Computed values

Within HSE06-D3(BJ)//r²SCAN+rVV10, benzotriazole adsorbed on methylated a-SiO2 slab modeling SiOCH, bearing 2.8 Si-CH3 groups and 1.4 OH groups per nm² (in-plane cell area 1.45 nm²) (remark: not checked against measurements; one patch of a glass that a learned potential made; the slab may have a lower form) is found to have a ΔE_ads for the molecularly adsorbed state (negative = stable) of -1.02 eV.